Simulation summary

formula & symmetry & functional & remark & result \\
\hline
Rb2Tl2SnCl6 & #12 & r2SCAN+rVV10 & - & valence-band separation Ev1 − Ev2 0.95 eV \\
Na2HfTeO6 & R-3 & r2SCAN shifted to the HSE06 gap & - & optical absorption edge at 1 μm⁻¹ (direct transitions only) 5.37 eV; calculated offset of the absorption onset above the band gap 0.51 eV; optical absorption edge at 10 μm⁻¹ (direct transitions only) 6.03 eV; coefficient of direct absorption for 589 nm light 0.00 per μm; η_max of an ideal 0.5 μm thick solar cell (direct transitions only) 0.0 % \\
ScMgZrCu & #99 & DFT-r2SCAN & - & magnitude of e²qQ/h at the Mg site 3.49 MHz; highest nuclear quadrupole resonance frequency of magnesium 1.05 MHz; EFG Vzz (Zr) -1.80 ×10²¹ V/m²; EFG asymmetry parameter η at the Zr site 0.00; magnitude of e²qQ/h at the Zr site 7.65 MHz; highest nuclear quadrupole resonance frequency of zirconium 2.29 MHz \\
CrRhSnO6 & #102 & DFT-HSE06 & - & maximum absolute local magnetic moment on Cr (atomic-sphere integration) 1.85 Bohr magnetons; maximum absolute local magnetic moment on Rh (atomic-sphere integration) 0.55 Bohr magnetons; maximum absolute local magnetic moment on O (atomic-sphere integration) 0.12 Bohr magnetons \\
Sc2Pd9Pt & #123 & DFT-r2SCAN & - & Im ε_inter at ħω = 3 eV 19; Im ε_inter at ħω = 5 eV 6.7 \\
Mn2FeTaO6 & R3 & r2SCAN+U & - & CBM effective mass 19.00 m₀ \\
Sc2MgTiN & P4/mmm & DFT-r2SCAN & - & closest Ti–N contact distance 2.11 angstrom; closest Sc–N contact distance 2.24 angstrom; closest Sc–Mg contact distance 3.08 angstrom \\
C16H12Ag2N8 & #2 & r2SCAN+rVV10 & - & heat of formation 0.15 eV per atom \\
K2LaBr5 & Pnma & r2SCAN+rVV10 & - & mean Bader charge on potassium atoms 0.85 e; mean Bader charge on lanthanum atoms 2.02 e; mean Bader charge on bromine atoms -0.74 e \\
Ti2Te3 & R-3 & r2SCAN+rVV10 & - & EFG Vzz (Te) 2.98 ×10²¹ V/m²; EFG asymmetry parameter η at the Te site 0.62 \\
C12H16BN6NaS3 & #2 & r2SCAN+rVV10 & - & elastic tensor component C11 21.0 GPa; elastic tensor component C12 9.0 GPa; elastic tensor component C13 11.1 GPa; elastic tensor component C22 29.4 GPa; elastic tensor component C23 5.5 GPa; elastic tensor component C33 21.4 GPa \\
ZnHfN2 & #156 & DFT-r2SCAN & - & EFG Vzz (Zn) -6.33 ×10²¹ V/m²; EFG asymmetry parameter η at the Zn site 0.00; magnitude of e²qQ/h at the Zn site 18.7 MHz; highest nuclear quadrupole resonance frequency of zinc 5.61 MHz; EFG Vzz (Hf) 17.7 ×10²¹ V/m²; EFG asymmetry parameter η at the Hf site 0.00 \\
NiPd2S2 & #72 & DFT-r2SCAN & - & Im ε_inter at ħω = 0.5 eV 55; Im ε_inter at ħω = 0.75 eV 47; Im ε_inter at ħω = 1 eV 42; Im ε_inter at ħω = 1.25 eV 25; Im ε_inter at ħω = 1.5 eV 21; Im ε_inter at ħω = 2 eV 19 \\
TaNiTe5 & Cmcm & r2SCAN+rVV10 & metallic, and in good metals electrons carry most of the heat & B/G 1.95; longitudinal wave velocity 2.84 km s⁻¹; transverse speed of sound 1.57 km s⁻¹; average sound speed v_avg 1.75 km s⁻¹; θ_Debye 174 K; minimum lattice contribution to the thermal conductivity 0.37 W/m-K \\
RuSn4 & #139 & DFT-r2SCAN & - & lightness (L*) 75; CIELAB a* 2; CIELAB yellow-blue coordinate b* -4; CIELAB chroma C* 4 \\
CsPaUO6 & #74 & r2SCAN shifted to the HSE06 gap+SOC & - & optical absorption edge at 1 μm⁻¹ (direct transitions only) 3.63 eV; calculated offset of the absorption onset above the band gap 0.08 eV; optical absorption edge at 10 μm⁻¹ (direct transitions only) 4.49 eV; coefficient of direct absorption for 589 nm light 0.00 per μm; η_max of an ideal 0.5 μm thick solar cell (direct transitions only) 0.8 % \\
La2AgZn4Al3 & #115 & DFT-r2SCAN & - & electron occupation of the 5d subshell per lanthanum atom 2.5; centre of gravity of the occupied La 5d states with respect to the Fermi energy -1.94 eV; electron occupation of the 4f subshell per lanthanum atom 0.1; centre of gravity of the occupied La 4f states with respect to the Fermi energy -1.47 eV; electron occupation of the 4d subshell per silver atom 9.8; centre of gravity of the occupied Ag 4d states with respect to the Fermi energy -4.99 eV \\
TaMoO4 & #65 & r2SCAN+U & - & CBM effective mass 0.77 m₀ \\
strontium orthogermanate & #62 & r2SCAN shifted to the HSE06 gap & - & n(0) 1.78; ion-clamped dielectric constant 3.15; optical constant n at 589 nm 1.80; long-wavelength birefringence 0.047; birefringence (λ = 589 nm) 0.049; νd 49 \\
PaCoP & #164 & DFT-r2SCAN & - & 6d-projected local density of states at the Fermi level per eV per protactinium atom 0.56; 5f-projected local density of states at the Fermi level per eV per protactinium atom 0.96; 3d-projected local density of states at the Fermi level per eV per cobalt atom 0.35; 3p-projected local density of states at the Fermi level per eV per phosphorus atom 0.070 \\
HfNi6Al & #123 & DFT-r2SCAN & - & optical dielectric constant (real part, 633 nm) -7.2; imaginary part of the dielectric constant at a wavelength of 633 nm 37 \\
CaLu2 & #227 & DFT-r2SCAN & - & dip position in the reflection spectrum 560 nm; R_min at the reflectivity dip 52 % \\
Ca3Ag4Al4 & #217 & DFT-r2SCAN & - & average volume of calcium atoms by Bader partitioning 16.2 Å³; average volume of silver atoms by Bader partitioning 36.3 Å³; average volume of aluminum atoms by Bader partitioning 13.7 Å³ \\
LaMgON & #26 & DFT-r2SCAN & - & DOS effective mass md* of the conduction band 0.44 m₀; conduction-band effective DOS at room temperature 7.2e+18 per cm³; energy of the next conduction band above the lowest one 1.67 eV; mh 1.1 m₀; mdh* 4.1 m₀; valence-band effective DOS at room temperature 2.1e+20 per cm³ \\